{"formula": "a C dangling bond (backed by three Si) with added H near the interface of nitrided SiO2 on the polar faces of 4H-SiC", "case": "1.0 Å into the 4H-SiC from interface 2, the C face, (000-1), of 4H-SiC against nitrided SiO2", "xc": "HSE06", "remark": "one site in one model", "net magnetic moment (spin only) in charge state 0 [Bohr magnetons]": 0.00}
{"formula": "As on Se's site in free-standing monolayer 1T-ZrSe2", "xc": "HSE06", "remark": "such sites, shapes and spins missed their lab check", "total magnetic moment (spin only) in charge state +2 [Bohr magnetons]": 1, "shortest As–Se bond length, charge state +2 [Å]": 2.49, "atomic charge of As by Bader partitioning, total charge +2 [e]": -0.36, "total magnetic moment (spin only) in charge state +1 [Bohr magnetons]": 0.0, "shortest As–Se bond length, charge state +1 [Å]": 2.54, "atomic charge of As by Bader partitioning, total charge +1 [e]": -0.65}